Simulation summary

r2SCAN+rVV10 run on NiRu2W in P4/mmm, -2% uniaxial strain along [001] finished: average DOS within approximately ±0.2 eV of the Fermi level = 0.504 states/eV per atom, Fermi-surface average of vF = 5.135 10⁵ m/s, strain energy = 3.901 meV/atom, σ (uniaxial, tension positive) = -4.824 GPa
SG4 run on Cu2Au3La in P6/mmm finished: average DOS within approximately ±0.2 eV of the Fermi level = 0.643 states/eV per atom
r2SCAN+SOC run on InMoTiC in P-6m2 finished: average DOS within approximately ±0.2 eV of the Fermi level = 0.462 states/eV per atom
r²SCAN run on Ga2Ni2Ba in C2/m finished: average DOS within approximately ±0.2 eV of the Fermi level = 0.614 states/eV per atom, directionally averaged bare plasma frequency = 3.211 eV, directionally averaged resistivity–mean free path product = 19.57 10⁻¹⁶ Ω m²
HSE run on PdNb2 in Fmmm finished: average DOS within approximately ±0.2 eV of the Fermi level = 0.547 states/eV per atom, Fermi-surface average of vF = 6.253 10⁵ m/s
AM05 run on RuSi2 in Fm-3m finished: average DOS within approximately ±0.2 eV of the Fermi level = 0.730 states/eV per atom, Fermi-surface average of vF = 5.692 10⁵ m/s
GGA-PBEsol run on Ga4PSb3 in Cm, -1.6% biaxial strain in the (001) plane finished: average DOS within approximately ±0.2 eV of the Fermi level = 0.037 states/eV per atom, strain energy = 4.614 meV/atom, mean in-plane stress σ∥ (positive = tensile) = -1.803 GPa
N12-SX run on YC8 in P6/mmm finished: average DOS within approximately ±0.2 eV of the Fermi level = 0.133 states/eV per atom
AM05 run on ZnNiNa2O4 in P2/m, +2.4% uniaxial strain along [100], other dimensions held finished: average DOS within approximately ±0.2 eV of the Fermi level = 0.379 states/eV per atom
MS1 run on Rh3V in Pm-3m finished: average DOS within approximately ±0.2 eV of the Fermi level = 0.482 states/eV per atom, Fermi-surface average of vF = 5.289 10⁵ m/s
GGA-PBEsol run on Sn4SiGe5 in R3m, at 2 GPa finished: average DOS within approximately ±0.2 eV of the Fermi level = 0.122 states/eV per atom
r2SCAN+D3(BJ) run on TiZrHfSe6 in P3m1, on the lattice of HfZrTiS6 finished: average DOS within approximately ±0.2 eV of the Fermi level = 0.138 states/eV per atom
HSE run on Ir3Sc2Ca in P4/mmm finished: average DOS within approximately ±0.2 eV of the Fermi level = 0.365 states/eV per atom
r²SCAN run on AlRuTi2 in Immm finished: average DOS within approximately ±0.2 eV of the Fermi level = 0.835 states/eV per atom, Fermi-surface average of vF = 2.975 10⁵ m/s, directionally averaged bare plasma frequency = 4.176 eV, directionally averaged resistivity–mean free path product = 11.38 10⁻¹⁶ Ω m²
r²SCAN run on ScTa3 in P63/mmc finished: average DOS within approximately ±0.2 eV of the Fermi level = 0.975 states/eV per atom
DFT-LDA run on YAgMgCa in F-43m, +2.4% uniaxial strain along [110] finished: average DOS within approximately ±0.2 eV of the Fermi level = 0.778 states/eV per atom, Fermi-surface average of vF = 3.945 10⁵ m/s
mBEEF run on AgZnIn2 in Amm2 finished: average DOS within approximately ±0.2 eV of the Fermi level = 0.302 states/eV per atom, Fermi-surface average of vF = 12.29 10⁵ m/s
GGA-PBEsol run on VTa2GeSi5 in C2 finished: average DOS within approximately ±0.2 eV of the Fermi level = 0.423 states/eV per atom, GH = 144.2 GPa, aggregate Young's modulus Y (VRH) = 344.0 GPa, Poisson's ratio νH in the Hill approximation = 0.193, longitudinal sound velocity vl (polycrystalline) = 6.780 km s⁻¹, aggregate shear-wave velocity VS = 4.181 km s⁻¹
rev-vdW-DF2 run on PbHgCuAgTe4 in I-4 finished: average DOS within approximately ±0.2 eV of the Fermi level = 0.295 states/eV per atom
HSE run on AgAuPdY in I-4m2 finished: average DOS within approximately ±0.2 eV of the Fermi level = 0.405 states/eV per atom, Fermi-surface average of vF = 5.709 10⁵ m/s
HSE run on Zr3Zn in Pmm2 (remark: doubtful: the average over energy may be far from the value at the Fermi level itself, and can even change the other way) finished: average DOS within approximately ±0.2 eV of the Fermi level = 0.750 states/eV per atom
HSE03 run on Cu3PdLa2 in Pmm2 finished: average DOS within approximately ±0.2 eV of the Fermi level = 0.589 states/eV per atom
optB88-vdW run on GaAl3N2Sb2 in P3m1 finished: average DOS within approximately ±0.2 eV of the Fermi level = 0.263 states/eV per atom
r²SCAN run on Ca2Mg3Pd2 in C2/m, +1% biaxial strain in the (001) plane finished: average DOS within approximately ±0.2 eV of the Fermi level = 0.488 states/eV per atom, strain energy = 1.082 meV/atom, mean in-plane stress σ∥ (positive = tensile) = 0.698 GPa